Computed values

Formula, Space group, System, Theory, Remark, Result
"Ga-doped m-Hf0.25Zr0.75O2 (P21/c), 6.25 cat% Ga, with 1.56% compensating O vacancies", -, "stress-free, Zr23Hf7Ga2O63 SQS supercell, one configuration", HSE06 on r²SCAN+rVV10 geometries, not checked against measurements, ΔE relative to the polar Pca2_1 phase -60.6 meV per formula unit
baddeleyite (zirconia), -, "H at an interstitial site, +1 charge state, 1 × 10²⁰ defects per cm³, excluding phonon scattering by free carriers", HSE06 (partly with r²SCAN force constants) + T-matrix and Boltzmann transport, the same calculation in r2SCAN missed its lab check on dopants that give free carriers; the defect's scattering is probably a little low; the host's anharmonic force constants fit less well than usual, mean phonon-defect scattering rate τ⁻¹ at 1.5 THz from the force-constant perturbation VK alone 0.31 ns⁻¹; mean phonon-defect scattering rate τ⁻¹ at 2 THz from the force-constant perturbation VK alone 0.88 ns⁻¹; mean phonon-defect scattering rate τ⁻¹ at 4 THz from the force-constant perturbation VK alone 25 ns⁻¹; mean phonon-defect scattering rate τ⁻¹ at 6 THz from the force-constant perturbation VK alone 41 ns⁻¹; mean phonon-defect scattering rate τ⁻¹ at 8 THz from the force-constant perturbation VK alone 60 ns⁻¹
ZrSi2 (zirconium disilicide), "Cmcm, #63", "vacancy-mediated migration of Fe, Zr-site substitution with a V_Zr partner, c < a < b setting", PBEsol on r²SCAN geometries, not checked against measurements; activation energies built on it missed their lab check, "energy barrier for migration parallel to [100] 3.69 eV; upper bound on the migration barrier within the (010) plane 3.83 eV; Em (3D), upper bound 5.21 eV; energy of the highest solute–vacancy exchange transition state above the lowest-energy solute–vacancy pair 2.63 eV"
otherwise bare Ge(001)-(2×1), -, "reaction PH* → P* + H* (decomposition of an adsorbed fragment; the group's H moves to a surface Ge atom that is bonded to its site) bridging neighbouring atoms of two dimers in one row (Ge and Ge), 2.56 nm² supercell", rev-vdW-DF2//r²SCAN+rVV10, r2SCAN+rVV10 missed its lab check on barriers; other bonds change too; the forward barrier counts from a state in which a bond has already changed; the surface rearranged as it relaxed, activation energy relative to the initial point of the path 1.29 eV; energy barrier of the reverse step 0.68 eV
"SiH3Cl(ads) → SiH2Cl(ads) + H(ads) on Si-terminated IrSi(011), axes b < a < c, at an F precoverage of 10.2 nm⁻²", -, supercell area of 1.57 nm², optB88-vdW//rev-vdW-DF2, "the same calculation in rev-vdW-DF2 missed its lab check on clean surfaces' barriers; the layer has a lower arrangement that the search missed; the saddle has no imaginary mode on a rigid slab; the surface itself rearranges; counts from the reactant's rearranged layer; the top may be too high, as its layer is in a higher form than the reactant's; the search may have missed a lower arrangement of the layer; may include a further rebuilding of the surface; DFT didn't follow the whole path; the clean surface's value is doubtful", ΔETS relative to the clean surface (gas-phase reference for both) 0.22 eV
a bilayer of SnSSe (S-Sn-Se from the bottom) sliding from AbC AcB to AbC BaC stacking, -, "sites lettered from the bottom, anions in capitals", r²SCAN+rVV10, not checked against measurements, "interlayer sliding barrier, starting from the AbC AcB stacking 15.30 meV per unit cell; ideal interlayer shear strength for sliding from AbC BaC stacking 387 MPa"
V_O defect in the interface region of a-Al2O3 on a-SiO2, -, 2.6 Å from interface 1 on the amorphous Al2O3 side, HSE06, one site in one model; a metastable level; the glass itself may hold the carrier; includes a wider rearrangement of the stack; this method missed its lab check, "trap energy ET − EV for the -1/-2 transition, with respect to the a-Al2O3 valence band 4.58 eV"
C (carbon), "Fd-3m, #227", "Pd on a lattice site, spin magnetic moments of 3 and 2 μB in charge states -1 and -2, respectively", HISS, "such barriers missed their lab check, and real ones can be far lower", "nonradiative electron capture barrier in the Marcus approximation, charge state -1 before capture 0.07 eV"
polar o-ZrO2 co-doped on the cation sublattice with Mg (6.25%) and Ta (12.5%), -, "stress-free, Zr26Ta4Mg2O64 SQS supercell, one configuration", PBEsol, not checked against measurements, unit-cell edge length a 5.241 Å; b 5.020 Å; cell parameter c 5.050 Å
"single-layer GaInSe2Te with the α-In2Se3 structure, layer sequence Se–Ga–Te–In–Se from the bottom", -, "polar form = the one with the fourfold metal at the bottom, this one polar too but AbBaC-stacked, with the cell kept at the polar form's", PBEsol, "not checked against measurements; rough, as the gap is nearly or fully closed; the gap closes away from the polar form, so it's sensitive to the k-mesh", ΔE_tot w.r.t. the polar polymorph -0.21 meV per 5-atom cell
reaction Mo(acac)3* + O* → Mo(CH3C(O)CC(CH3)O)(acac)2* + OH* on Mo(110) precovered with 6.8 O per nm², -, "1.75 nm² cell, acac: acetylacetonate", harmonic transition-state theory on optB88-vdW//rev-vdW-DF2, "the same calculation in rev-vdW-DF2 missed its lab check on clean surfaces' barriers; close to its periodic image, so may depend on the cell's size; may be too fast, as any rise to the separated fragments isn't counted", "log10 k_fwd (s⁻¹ per site, unit coverages) at 200 °C -7.7; log10 k_fwd (s⁻¹ per site, unit coverages) at 300 °C -3.9; log10 k_fwd (s⁻¹ per site, unit coverages) at 400 °C -1.1"
rutile tin dioxide, -, "Mo substituting for Sn, spin magnetic moments of 0 and 1 μB in charge states +2 and +1, respectively", HISS, this method missed its lab check, E(2+/+) - E_VBM 1.48 eV; E_CBM - E(2+/+) 2.57 eV
"GaN, layered hexagonal, buckling suppressed by constraint, cation-site dopants Zn (16.7%) and Si (16.7%)", -, "on a wurtzite-phase (0001) template at +2% epitaxial strain, single quasirandom Ga32Zn8Si8N48 supercell", LDA, not checked against measurements, ΔE relative to the wurtzite film 466.7 meV per formula unit
the reaction Al(iPr-amd)I* → Al(iPr-amd)* + I* on Al-terminated Ni2Al3(10-11), -, "iPr-amd: N,N'-diisopropylacetamidinate", RPBE//rev-vdW-DF2, the top lies below the separated reactants or products, activation energy (Ea) relative to the adsorbed reactant state -0.31 eV
VC (vanadium carbide), "Fm-3m, #225", "one O atom captured by the C monovacancy, O coordinated by 6 V", r2SCAN, "run without spin, though r2SCAN would give the crystal moments", O Bader charge -1.32 e; volume of the O atom's Bader basin 10.1 Å³
wurtzite gallium nitride, "P63mc, #186", "Ca substituting for Ga next to Al substituting for Ga, charge 0, spin 1/2, about C1 symmetry, nucleus: Ga with 4 N at 1.93 to 1.96 Å, 1.96 Å from the atom with the most spin", HSE06, -, ⁶⁹Ga quadrupolar coupling constant CQ 21.6 MHz; nuclear quadrupole coupling asymmetry η 0.28; net spin within the atom's Voronoi cell -0.008 electrons; s-orbital spin population in the atom's PAW sphere -0.006 electrons; Np↑ − Np↓ in the atom's PAW sphere -0.012 electrons; d-orbital spin population in the atom's PAW sphere 0.008 electrons